DFT results

| formula | symmetry | system | functional | result | observed |
|---|---|---|---|---|---|
| SSe3Zn4 | P4/mmm | - | DFT-LDA | average DOS within approximately ±0.2 eV of the Fermi level 0.313 states/eV per atom | - |
| WC-type NbN | P-6m2 | - | DFT (PBE) | average DOS within approximately ±0.2 eV of the Fermi level 0.113 states/eV per atom; Hill-averaged shear modulus GH 213.4 GPa; isotropic Young's modulus in the Voigt–Reuss–Hill (VRH) scheme 521.8 GPa; elastic tensor component C11 566.1 GPa; elastic tensor component C12 204.0 GPa; elastic tensor component C13 132.2 GPa | NbN (hexagonal): Young's modulus 480 GPa; NbN (phase not stated): shear modulus 156 GPa (isotropic average) |
| F2NbS | P4/mmm | -3% biaxial strain parallel to (001) | MS2 | average DOS within approximately ±0.2 eV of the Fermi level 0.410 states/eV per atom; mean magnitude of the group velocity on the Fermi surface 5.456 10⁵ m/s; E_strain 34.21 meV/atom; mean biaxial stress (tension positive) -10.01 GPa | - |
| CsCl-type InPd | - | - | DFT (PBEsol) | average DOS within approximately ±0.2 eV of the Fermi level 0.348 states/eV per atom; mean magnitude of the group velocity on the Fermi surface 10.45 10⁵ m/s; Hill-averaged shear modulus GH 33.58 GPa; isotropic Young's modulus in the Voigt–Reuss–Hill (VRH) scheme 93.12 GPa; elastic tensor component C11 157.2 GPa; elastic tensor component C12 127.0 GPa | - |
| HfNi2Si2 | I4/mmm | - | WC | average DOS within approximately ±0.2 eV of the Fermi level 0.530 states/eV per atom | - |
| AsNbPTa | Imm2 | P = 7.5 GPa | DFT (PBEsol) | average DOS within approximately ±0.2 eV of the Fermi level 0.152 states/eV per atom | - |
| CsCl-type AuMg | - | - | DFT-LDA | average DOS within approximately ±0.2 eV of the Fermi level 0.265 states/eV per atom; mean magnitude of the group velocity on the Fermi surface 13.12 10⁵ m/s | - |
| NbW | P4/nmm | - | r2SCAN meta-GGA | average DOS within approximately ±0.2 eV of the Fermi level 0.643 states/eV per atom | - |
| Ni5CuBi2 | Amm2 | - | rSCAN | average DOS within approximately ±0.2 eV of the Fermi level 0.958 states/eV per atom | - |
| NbSi6Ti2 | C222 | - | rev-vdW-DF2 | average DOS within approximately ±0.2 eV of the Fermi level 0.312 states/eV per atom | - |
| CoVTe4 | P-6m2 | - | DFT-LDA | average DOS within approximately ±0.2 eV of the Fermi level 0.739 states/eV per atom; electron spin polarization in an energy window around EF -28.99 %; largest single-site spin moment (m_max) 0.612 μB | - |
| PbSn | I-4m2 | at 1 GPa | DFT (PBE) | average DOS within approximately ±0.2 eV of the Fermi level 0.566 states/eV per atom; mean magnitude of the group velocity on the Fermi surface 11.76 10⁵ m/s | - |